Calculated properties

## Ge in bcc Mo (lattice diffusion)
RPBE results
remark: the same calculation in r2SCAN missed its lab check
vacancy-mediated migration barrier of substitutional Ge on Mo sites, as an Ge–vacancy pair: 1.35 eV